Relaxed structures from a DFT study of a Si vacancy near the interface of SiO2 on 4H-SiC(1-100)

They can include metastable forms and reference structures, such as a clean host or a free molecule. Learned potentials proposed many of the starting structures, and made any amorphous part.

A periodic cell (C160H8O138Si223, charge -3, net moment 1 μB), relaxed in HSE06:
529
Lattice="12.3112 10.0772 0 -12.3112 10.0772 0 -0.1149 0.7693 25.09" pbc="T T T"
Si -4.673 5.171 0.209
Si 4.534 5.293 0.188
C -4.532 7.058 0.209
C 7.771 7.073 0.213
C -7.688 7.188 0.169
C 4.608 7.21 0.164
H -9.252 10.034 0.204
H 3.046 10.034 0.194
Si -4.681 15.235 0.215
Si 4.54 15.363 0.19
Si 1.48 5.3 0.333
C 1.498 7.188 0.253
Si 1.485 15.371 0.338
C 1.506 17.264 0.261
Si -1.555 5.132 0.367
C -1.557 6.997 0.382
Si -1.559 15.223 0.371
C -1.552 17.121 0.38
C -6.256 14.681 1.045
Si 3.047 2.785 1.14
C -3.152 4.531 1.149
Si -9.228 7.769 1.15
Si -6.106 7.779 1.083
Si 3.059 7.77 1.144
Si 6.172 7.767 1.068
C -6.254 9.607 1.095
C -3.003 9.584 1.088
Si 3.025 12.861 1.143
C -3.14 14.626 1.126
C 6.084 14.65 1.067
Si -0.005 2.648 1.182
Si -3.12 2.697 1.25
C -0.002 4.526 1.193
C 3.035 4.684 1.192
Si 9.224 7.749 1.215
Si -3.084 7.813 1.199
Si -0.042 7.773 1.189
C -9.258 9.634 1.227
C -0.053 9.647 1.205
C 3.059 9.636 1.218
C 9.201 9.649 1.205
C 6.178 9.654 1.181
Si -3.183 12.735 1.249
Si -0.035 12.713 1.181
Si -6.169 12.759 1.168
Si 6.103 12.773 1.159
C -0.003 14.613 1.189
C 3.044 14.754 1.197
Si -0.019 17.838 1.2
C -0.068 19.716 1.219
C 1.537 2.086 2.044
Si -7.68 10.292 2.047
Si 1.497 10.271 2.044
Si 4.601 10.281 2.037
C -7.759 12.187 2.013
C 1.533 12.167 2.046
C 4.557 12.179 2.017
C -1.562 2.076 2.089
Si -1.654 10.236 2.066
Si -10.796 10.272 2.06
Si 7.672 10.264 2.108
Si 10.731 10.261 2.115
C -1.575 12.149 2.078
C 7.639 12.157 2.085
C -4.706 12.304 2.058
Si -6.19 5.228 2.889
Si -3.129 5.232 2.925
Si 6.126 5.203 2.873
C -6.154 7.109 2.87
C 3.059 7.14 2.929
C 6.153 7.118 2.865
Si -3.139 15.27 2.916
C 3.063 17.214 2.935
Si -0.026 5.206 2.957
Si 3.054 5.251 2.955
C -3.103 7.104 2.953
C -0.022 7.1 2.951
Si -0.03 15.271 2.957
Si 3.052 15.33 2.959
C -3.098 17.182 2.962
C -0.019 17.177 2.957
Si -1.564 2.707 3.843
Si 1.524 2.706 3.822
C -4.661 4.587 3.814
C -1.58 4.587 3.825
C 1.516 4.596 3.849
C 4.59 4.601 3.81
Si -1.579 7.743 3.827
Si 4.61 7.75 3.786
Si 7.668 7.726 3.819
Si -7.686 7.763 3.785
Si -4.636 7.802 3.811
Si 1.509 7.75 3.823
C -10.806 9.634 3.838
C -7.712 9.641 3.823
C 1.503 9.636 3.83
C 4.6 9.64 3.817
Si -4.668 12.744 3.769
Si -7.72 12.778 3.796
Si -1.588 12.758 3.824
Si 1.509 12.779 3.821
Si 4.573 12.788 3.805
Si 7.657 12.787 3.838
C -4.665 14.684 3.828
C -1.582 14.662 3.821
C 4.591 14.674 3.815
Si -1.56 17.802 3.842
Si 1.523 17.824 3.829
C -1.579 9.617 3.852
C 7.673 9.62 3.861
C 10.742 9.617 3.869
C 1.516 14.672 3.85
C -4.654 9.575 3.964
Si -0.023 0.183 4.726
C -0.025 2.08 4.717
Si -6.132 10.247 4.677
Si -3.163 10.238 4.682
Si -9.244 10.26 4.7
Si -0.052 10.257 4.706
Si 3.044 10.26 4.697
Si 6.127 10.263 4.712
Si 9.208 10.257 4.739
C -9.263 12.158 4.706
C -6.201 12.154 4.697
C -3.117 12.151 4.713
C -0.03 12.157 4.712
C 3.047 12.156 4.705
C 6.116 12.154 4.697
C 9.205 12.152 4.725
Si -4.649 5.228 5.591
Si -1.575 5.23 5.594
Si 1.508 5.227 5.615
Si 4.595 5.223 5.578
C -7.709 7.123 5.58
C -4.641 7.089 5.605
C -1.565 7.114 5.613
C 1.513 7.12 5.612
C 4.601 7.124 5.579
C 7.67 7.124 5.605
Si -4.651 15.302 5.579
Si -1.579 15.293 5.589
Si 1.506 15.302 5.616
Si 4.593 15.308 5.583
C -1.564 17.189 5.618
C 1.514 17.196 5.616
Si -6.184 12.772 6.438
Si -0.032 2.707 6.481
C -3.101 4.585 6.487
C -0.042 4.595 6.5
C 3.054 4.596 6.497
Si -9.244 7.744 6.478
Si -0.038 7.745 6.493
Si 3.058 7.74 6.476
Si 6.135 7.744 6.472
Si -6.164 7.756 6.463
Si -3.113 7.754 6.477
C -9.266 9.631 6.488
C -6.199 9.636 6.504
C -3.083 9.636 6.515
C -0.03 9.63 6.497
C 3.047 9.629 6.482
C 6.131 9.632 6.487
C 9.216 9.631 6.511
Si -9.263 12.78 6.465
Si -3.109 12.77 6.463
Si -0.041 12.778 6.473
Si 3.041 12.782 6.467
Si 6.123 12.78 6.457
Si 9.212 12.782 6.49
C -6.191 14.669 6.469
C -3.107 14.67 6.485
C -0.043 14.671 6.499
C 3.054 14.672 6.498
C 6.119 14.66 6.47
Si -3.103 17.818 6.49
Si -0.029 17.816 6.5
C -0.03 19.705 6.504
Si -4.639 10.255 7.348
Si 4.587 10.259 7.348
C -7.724 12.156 7.329
C -4.649 12.154 7.349
C 4.587 12.152 7.327
C -1.558 2.085 7.398
C 1.497 2.079 7.358
Si -10.801 10.261 7.37
Si -7.718 10.258 7.354
Si -1.566 10.262 7.386
Si 1.501 10.26 7.363
Si 7.672 10.262 7.367
Si 10.754 10.265 7.393
C -1.562 12.165 7.394
C 1.495 12.156 7.356
C 7.664 12.154 7.353
C -6.169 7.115 8.247
C 6.143 7.116 8.247
Si -6.189 15.298 8.223
Si 6.123 15.305 8.225
Si -3.102 5.232 8.252
Si -0.051 5.227 8.274
Si 3.054 5.221 8.274
C -3.099 7.12 8.269
C -0.038 7.118 8.288
C 3.061 7.117 8.271
Si -3.103 15.3 8.25
Si -0.053 15.299 8.273
Si 3.054 15.3 8.275
C -3.1 17.196 8.271
C -0.038 17.194 8.291
C 3.061 17.194 8.273
Si 1.487 2.696 9.117
C -4.655 4.594 9.093
C 1.488 4.587 9.147
Si -7.687 7.734 9.135
Si 1.51 7.743 9.144
Si 4.621 7.73 9.135
Si 7.675 7.746 9.144
Si -4.636 7.75 9.139
C -7.723 9.616 9.132
C -4.63 9.633 9.143
C 4.596 9.614 9.119
C 7.681 9.632 9.143
Si -7.718 12.78 9.067
Si -4.648 12.78 9.101
Si 1.484 12.773 9.115
Si 4.592 12.782 9.07
Si 7.663 12.786 9.111
C -4.656 14.671 9.092
C 1.487 14.664 9.147
Si 1.514 17.819 9.146
Si -1.559 2.714 9.177
C -1.584 4.604 9.21
C 4.608 4.594 9.166
Si -1.583 7.751 9.174
C -10.812 9.628 9.157
C -1.549 9.638 9.181
C 1.501 9.629 9.153
C 10.757 9.636 9.176
Si -1.562 12.787 9.169
C -1.585 14.681 9.21
C 4.608 14.67 9.165
Si -1.581 17.823 9.178
C -9.261 12.123 9.907
C 3.052 12.122 9.904
Si -9.253 10.226 10.004
Si 3.058 10.226 9.996
Si -6.182 10.262 9.979
Si -3.095 10.272 10.032
Si 6.128 10.264 9.981
Si 9.217 10.274 10.036
C -6.202 12.146 9.95
C 6.109 12.146 9.95
C -3.117 12.156 10.013
C 9.195 12.156 10.014
C -0.015 2.096 10.105
Si -0.024 10.269 10.077
C -0.015 12.174 10.103
Si -0.023 20.346 10.078
Si -4.662 5.237 10.831
Si -4.663 15.309 10.83
Si 1.48 5.235 10.906
C -7.646 7.113 10.929
C -4.631 7.134 10.933
C 1.516 7.125 10.928
C 4.665 7.113 10.927
C 7.679 7.133 10.933
Si 1.479 15.311 10.906
C 1.516 17.202 10.93
Si 4.647 5.219 10.966
Si -1.597 5.258 11.008
C -1.602 7.151 10.991
Si -1.598 15.332 11.007
Si 4.647 15.298 10.967
C -1.602 17.227 10.991
Si -9.278 12.776 11.596
Si 3.033 12.776 11.594
C 3.031 4.587 11.733
Si -6.243 12.752 11.692
Si 6.067 12.754 11.695
C 3.031 14.663 11.732
C -3.193 4.565 11.775
Si 3.108 7.695 11.762
Si -6.135 7.807 11.822
Si -0.033 7.761 11.801
Si 6.175 7.805 11.82
C -9.24 9.568 11.793
C 3.074 9.568 11.785
C -6.174 9.68 11.754
C -3.089 9.697 11.831
C 6.138 9.68 11.751
C 9.221 9.696 11.83
Si -3.104 12.762 11.775
Si 9.208 12.764 11.778
C -6.105 14.625 11.844
C -3.194 14.642 11.775
C 6.207 14.626 11.845
Si -0.032 17.836 11.802
Si 3.109 17.772 11.765
Si -0.014 2.751 11.911
C -0.048 4.647 11.921
Si -3.139 7.821 11.863
C -0.017 9.625 11.883
Si -0.015 12.827 11.909
C -0.049 14.724 11.922
Si -3.139 17.896 11.863
C -0.02 19.701 11.882
C 1.613 2.052 12.644
Si -7.719 10.281 12.636
Si 4.591 10.281 12.634
C 1.614 12.128 12.641
C -7.797 12.171 12.578
C -4.709 12.201 12.623
C 4.514 12.171 12.577
C 7.602 12.201 12.622
C -1.578 2.087 12.703
Si -10.742 10.224 12.68
Si 1.57 10.223 12.677
Si -4.663 10.335 12.654
Si 7.647 10.335 12.654
C -1.578 12.166 12.703
Si -1.55 10.294 12.78
Si 10.761 10.293 12.78
O -3.617 4.941 13.131
O -3.618 15.02 13.13
O 3.276 6.924 13.219
O 3.275 17 13.221
O -0.076 7.099 13.305
O -0.079 17.176 13.305
Si 2.983 5.335 13.43
Si 2.982 15.41 13.43
O -5.925 7.512 13.457
O 6.384 7.513 13.454
O -3.34 7.572 13.5
Si -5.159 14.521 13.497
Si 7.152 14.523 13.498
O -3.342 17.65 13.499
Si 0.08 5.505 13.602
Si 0.078 15.581 13.604
H -1.647 2.477 13.727
H -1.645 12.557 13.726
O 2.12 2.526 13.926
O 2.12 12.602 13.924
O -4.996 12.913 13.863
O 7.314 12.913 13.862
H -7.681 9.838 14.046
H 4.632 9.835 14.041
Si -8.552 12.859 14.104
Si 3.758 12.858 14.104
O 1.561 5.248 14.18
O -10.585 9.73 14.219
O -4.7 9.736 14.175
O 1.738 9.725 14.214
O 7.609 9.736 14.173
O 1.56 15.323 14.18
O 3.992 4.406 14.312
Si -4.653 8.11 14.322
Si 7.657 8.11 14.32
O 3.993 14.482 14.311
O -1.488 9.845 14.363
O 10.82 9.839 14.362
O -5.678 5.116 14.839
O -0.914 5.091 14.809
O -5.685 15.195 14.835
O -0.915 15.17 14.812
O -8.121 12.172 15.476
O 4.187 12.172 15.477
O 2.796 7.751 15.744
Si 1.768 9.012 15.656
O 2.796 17.83 15.74
Si 1.767 19.09 15.658
O -4.65 7.842 15.919
O 7.66 7.842 15.917
Si -1.121 9.429 15.887
Si -1.122 19.502 15.886
O 0.242 8.544 15.956
O 0.242 18.618 15.959
Si -0.965 4.687 16.372
O -7.232 6.418 16.448
Si -0.963 14.763 16.374
Si -6.201 15.245 16.358
Si 6.111 15.245 16.361
O -1.283 3.103 16.46
O 5.082 6.42 16.45
O -1.278 13.179 16.459
O -2.348 8.692 16.605
O -2.346 18.763 16.605
O -10.016 10.104 16.746
O 2.295 10.105 16.743
Si -8.318 7.536 16.824
Si 3.994 7.536 16.828
O -0.791 10.708 16.798
O 11.516 10.707 16.794
Si -8.111 12.924 16.907
Si 4.2 12.925 16.908
O -6.826 13.875 16.947
O 5.488 13.872 16.945
O 2.958 3.858 17.108
O 0.456 4.93 17.146
O -2.177 5.451 17.096
O -7.676 9.033 17.076
O 4.635 9.034 17.079
O 2.961 13.939 17.115
O 0.459 15.008 17.149
O -2.173 15.527 17.102
O -4.88 5.275 17.233
Si -3.801 8.366 17.236
Si 8.512 8.36 17.234
O -4.875 15.349 17.222
Si -0.609 2.041 17.476
Si -0.607 12.12 17.48
O 0.94 2.429 17.717
Si -8.706 10.154 17.71
Si 3.603 10.155 17.709
O 0.944 12.506 17.717
Si 1.537 3.93 17.852
O -8.116 11.652 17.915
O 4.195 11.652 17.915
Si 1.538 14.007 17.857
Si -3.515 5.536 18.004
O -4.525 9.644 17.972
O 7.792 9.643 17.969
Si -3.515 15.607 18.003
O 3.27 7.12 18.217
O 3.265 17.198 18.212
O -3.635 7.144 18.323
O -3.64 17.217 18.322
O -1.269 2.146 18.934
O -1.265 12.234 18.937
O -3.443 4.366 19.138
O -3.452 14.44 19.138
O -9.099 9.606 19.181
O 3.206 9.608 19.179
O 1.813 4.334 19.385
O 1.811 14.411 19.39
Si -4.296 10.207 19.518
Si 8.021 10.207 19.512
Si -8.959 8.028 19.557
Si 3.343 8.031 19.56
O -2.726 9.799 19.643
O 9.591 9.793 19.644
O -4.431 11.869 19.787
O 7.889 11.869 19.785
O -7.48 7.776 20.131
O 4.821 7.788 20.146
Si -3.769 13.337 20.324
Si 8.547 13.342 20.321
O -0.609 8.185 20.361
O -0.601 18.263 20.376
Si -1.033 2.181 20.539
O 2.082 7.635 20.453
O -5.306 9.315 20.471
O 7.007 9.324 20.469
Si -1.036 12.256 20.545
O 2.092 17.714 20.456
Si -1.643 9.388 20.772
Si -1.638 19.465 20.774
Si 1.21 4.36 20.889
Si 1.211 14.431 20.896
O 0.192 3.109 21.011
O 0.403 5.763 21.049
O -0.777 10.737 21.038
O 0.19 13.187 21.018
O -2.41 2.816 21.087
Si 0.619 7.372 21.084
Si -6.208 8.071 21.088
Si 6.104 8.079 21.085
O 11.526 10.743 21.057
O -2.413 12.895 21.083
O 0.414 15.841 21.062
Si 0.633 17.448 21.092
O -5.388 6.678 21.255
O 6.925 6.69 21.252
O -4.539 14.282 21.425
O 7.775 14.274 21.429
O 2.429 4.163 21.96
O -2.635 8.968 21.956
O 9.68 8.98 21.965
O 2.435 14.231 21.964
Si -4.513 5.659 22.187
Si -4.517 15.738 22.183
O -3.076 6.434 22.348
O -3.077 16.519 22.343
O -6.857 8.341 22.522
O 5.475 8.371 22.529
O 0.645 7.913 22.584
O 0.664 17.997 22.589
Si -2.946 7.896 23.097
O 2.939 8.99 23.13
Si -2.934 17.968 23.093
O -9.357 9.017 23.159
Si 2.737 4.525 23.519
Si 2.748 14.592 23.521
Si 4.47 8.948 23.64
O -4.987 5.451 23.728
Si 1.409 8.814 23.675
Si -7.809 8.971 23.653
O -11.551 10.308 23.708
O 0.773 10.316 23.697
O -7.283 10.514 23.73
O -4.997 15.567 23.721
Si 1.432 18.888 23.684
O 4.076 5.447 23.76
O 4.981 10.506 23.754
O -1.787 11.028 23.821
O 4.102 15.491 23.768
O 1.444 5.428 23.92
O -4.338 8.202 23.902
O 8.005 8.239 23.924
O 10.496 10.947 23.921
O -4.632 11.001 23.851
O 7.655 10.978 23.887
O 1.468 15.511 23.922
H -1.595 15.605 24.043
H -1.624 5.443 24.057
O -1.67 8.102 24.064
O -1.659 18.201 24.062
Si -0.327 1.037 24.599
O 2.85 3.276 24.578
Si -0.346 11.127 24.575
Si -6.073 11.227 24.591
Si 6.181 11.197 24.585
Si 9.075 11.282 24.637
O 2.865 13.343 24.582
Si -3.213 11.268 24.654
O -0.094 2.653 24.791
O -0.058 12.741 24.789
O -6.359 12.827 24.753
O 5.969 12.803 24.77
O -3.197 12.909 24.823
O 9.085 12.9 24.84
